DFT results

Task: estimate the rev-vdW-DF2 result for Hf2Pt2SSe7 (P3m1).
Answer: E_form -0.9 eV per atom

Q: What does HSE06 give for Ba₆SnO₈ (Fm3̄m)?
A: The E_form is -2.5 eV per atom.

Q: What does PBEsol give for RhCo (R-3m)?
A: The E_form is 0.1 eV per atom.

Task: estimate the PET-OMat-S (machine-learned potential) result for ScRuZn₅ (P4/mmm).
Answer: E_form -0.1 eV per atom

Q: What does r2SCAN give for CdAg₃ (Cmcm)?
A: The E_form is 0.0 eV per atom.

Q: What does SOGGA11 give for VO₂ (vanadium(IV) oxide) (Pa3̄)?
A: The E_form is -1.7 eV per atom.
As measured, V2O4 (α, P21/c) has a formation enthalpy of -341.1 kcal/mol (298 K).

Task: estimate the r2SCAN result for Ru2Ge (P63/mmc) (remark: doubtful).
Answer: E_form 0.1 eV per atom

Q: What does r2SCAN give for BiV₂F₉ (P321)?
A: The E_form is -3.0 eV per atom.